Calculated properties

Task: estimate the hybrid DFT (HSE06) result for MnFe2Si (Fm-3m) (+1.2% shear strain between [110] and [001]).
Answer: theoretical Eg 0.00 eV

Task: estimate the DFT (PBEsol) result for RbZn4P3 (R-3m, no. 166) (using the KZn4P3 cell parameters).
Answer: theoretical Eg 0.18 eV

Task: estimate the rev-vdW-DF2 result for Nb5Si (Cmmm, no. 65).
Answer: theoretical Eg 0.00 eV

Task: estimate the WC result for LaGaF6 (Fm-3m, no. 225).
Answer: theoretical Eg 6.57 eV

Task: estimate the WC result for NaAuS (Cmcm, no. 63).
Answer: theoretical Eg 1.93 eV

Task: estimate the B3LYP result for Bi4As2Se3 (P-3m1, no. 164) (-1% [1-100] uniaxial strain).
Answer: theoretical Eg 1.12 eV

Task: estimate the DFT-LDA result for GaAl4N2P3 (I-4m2, no. 119) ((001) in-plane biaxial strain of -3.6%, no out-of-plane cell relaxation).
Answer: theoretical Eg 0.00 eV

Task: estimate the r2SCAN+SOC result for Mn2Ge (P63/mmc, no. 194) ((0001) plane strained biaxially by -1%).
Answer: theoretical Eg 0.00 eV

Task: estimate the hybrid DFT (HSE06) result for InGaAl6N8 (P3m1, no. 156).
Answer: theoretical Eg 2.32 eV

Task: estimate the HISS result for ZrCuSn (P-6m2, no. 187).
Answer: theoretical Eg 0.00 eV

Q: What does rVV10 give for XeCl2 (I4/mmm) (remark: doubtful: two programs disagree under rVV10)?
A: The theoretical Eg is 2.35 eV.

Q: What does DFT (PBEsol) give for Be2Sn2P3Sb (C2, no. 5) (using the Be2Sn2P3As cell parameters) (remark: doubtful: the gap is so narrow that the bands may be crossed or inverted)?
A: The theoretical Eg is 0.09 eV.